Q: What does r2SCAN meta-GGA give for YCu2ZnGa (Imm2)?
A: The reflectance (450 nm) is 40 %, the reflectance (550 nm) is 63 %, the reflectance (633 nm) is 76 % and the reflectance (650 nm) is 77 %.

Q: What does r2SCAN meta-GGA give for SrNiCuIn (R3m)?
A: The reflectance (450 nm) is 49 %, the reflectance (550 nm) is 46 %, the reflectance (633 nm) is 55 % and the reflectance (650 nm) is 55 %.

Q: What does r2SCAN meta-GGA give for ScCrMn (Amm2)?
A: The volume is 17.6 Å³ per atom.

Q: What does r2SCAN meta-GGA give for K2CrH5 (P4/mmm)?
A: The largest spin moment within a sphere is 2.18 μB.